Simulation summary

| Formula | Symmetry | Case | Theory | Remark | Isotropic ⁹Be HFCC a_iso [MHz] | Axial hyperfine constant (A∥ − a_iso)/2 of the ⁹Be nucleus [MHz] | Beryllium-9 nuclear quadrupole coupling constant (NQCC) [MHz] | Site spin magnetisation (Voronoi-cell integration) [electrons] |
|---|---|---|---|---|---|---|---|---|
| wurtzite aluminum nitride | #186 | complex of a Be substitutional on Al and a Sc substitutional on Al, charge +1, spin 1, about C1 symmetry, nucleus: Be with 3 N at 1.67 to 1.71 Å, part of the defect, 2.57 Å from the atom with the most spin | PBEsol on HSE06 geometries | not a gapped ground state in this method | 1.36 | -0.17 | 1.86 | 0.010 |